Simulation summary

[r2SCAN+U] InRhTiO5 in P-1: total magnetic moment per atom = 0.00 μB per atom
[r2SCAN+rVV10] Ni3RuSb3 in P21/m: total magnetic moment per atom = 0.00 μB per atom